Calculated properties

crystal; symmetry; case; method; calculated band gap Eg [eV]
Nb3W6Ta2Mo; Immm; at 3 GPa; DFT-HSE06; 0.00
C5H4N2O2; P2_1/m; uniaxially strained by -3% along [010]; DD-RSH-CAM; 6.46
C6H10ClNO2; P-1; -; HSE06+D3; 6.79
C4H6N2Se3; P2_1/c; -; HSE12; 3.52
TaPt3Se8; C2/m; +1.6% [001] uniaxial strain, lateral dimensions fixed; rMS-RPBEl; 0.00
ZrCoGe2; P4/nmm; -; SCAN; 0.00
In2Ga4SeS5; Cm; sheared by +3.6% between the [010] and [100] axes; evGW@r²SCAN; 2.49
NaBaCdP; P4/nmm; -; DFT-PBEsol; 0.00